Formula & Space group & Functional & Excess enthalpy over a mechanical mixture of Fm3̄m AgCl and Fm3̄m AgBr [meV atom⁻¹] \\
\hline
Ag₂BrCl & P4/mmm, #123 & PET-OMAD-S+D3(BJ) (machine-learned potential) & 6.403 \\